First-principles data

HSE06 on r2SCAN geometries predicts that a Ga atom (bonded to 4 O; 3.80 Å from the defect) at an O vacancy (charge +2; the missing O was bonded to 1 In, 2 Ga and 1 Zn; nearest metals Ga at 2.1 Å, Ga at 2.2 Å, In at 2.5 Å, Zn at 2.8 Å and Ga at 3.7 Å) in amorphous InGaZnO4 of low density (5.53 g/cm³) (remark: such values missed their lab check; a learned potential made the glass) has a nuclear quadrupole coupling constant C_Q of ⁷¹Ga of -21.6 MHz.